DFT results

## NaSc4As2Te3 in P63/mmc
r2SCAN results
net moment: 0.00 μB/atom

## CsTiCl3 in Pm-3m
r²SCAN+U results
calculated least direct gap: 2.30 eV
calculated band gap with spin-orbit coupling: 2.01 eV

## Cd14SnTe16 in Cm, #8
HSE06 results
calculated band gap: 1.03 eV

## TcGaGe in Cmcm, #63
PBEsol results
net moment: 0.00 μB/atom

## Ni2Mo3O11 in P-1, (001) surface
r²SCAN+U+rVV10 results
ionization energy: 8.71 eV

## NaHf2N3 in P-3m1, #164
PBEsol results
bulk modulus: 143 GPa

## (001) Bi12Se19 surface in C2/m, #12
r²SCAN+rVV10 results
surface energy: 0.15 J/m2

## Hf2Pt2SnGe in I-42d, #122
HSE06 results
calculated least direct gap: 1.34 eV
calculated band gap with spin-orbit coupling: 1.24 eV

## TaWCN in Pmm2
r2SCAN results
energy of formation: -0.72 eV/atom

## ZnAl2TiN4 in Pc
HSE06 results
calculated least direct gap: 4.67 eV

## NaLaTi2O6 in C2/m, #12
r2SCAN results
net moment: 0.00 μB/atom

## Sr3CaBi12 in P4/mmm, #123, H interstitial
r²SCAN+rVV10 results
binding energy of one added H atom: -0.71 eV
volume that one added H atom takes up: 8.8 Å³
change of the cell's net moment with one H atom added: 0.00 μB

## BiAlSiO5 in P21/c, #14
HSE06 results
calculated band gap: 5.35 eV

## (110) NaAlO2 surface in Cm, #8
r2SCAN results
remark: may be polar
surface energy: 1.40 J/m2

## β-HfMo2O8 in C2/c
HSE06 results
calculated band gap: 4.44 eV

## Er8Os5Ag3 in Pm-3m, #221
r2SCAN results
energy of formation: -0.36 eV/atom

## Ti3W4C7 in P63/mmc, #194
r2SCAN results
density: 11.20 g/cm³
energy above competing phases: 7 meV/atom
cohesive energy: 7.63 eV/atom
states at Fermi level: 0.10 per eV per atom

## PrAlO3 in R-3c
r2SCAN results
energy of formation: -3.56 eV/atom

## La2MnHfW6O24 in P1, #1
r2SCAN results
energy of formation: -2.67 eV/atom

## pyrite-type RhO2
r2SCAN results
bulk modulus: 286 GPa

## (11-20) NiAs-type IrSn surface
r2SCAN results
work function: 4.71 eV

## LiAlTa2WO10 in P-421m, #113
r2SCAN results
net moment: 0.00 μB/atom

## TlGaSe2 in P-4m2, #115
r²SCAN+rVV10 results
energy of formation: -0.50 eV/atom

## Zn5Al8 in I4/m, #87
r2SCAN results
net moment: 0.00 μB/atom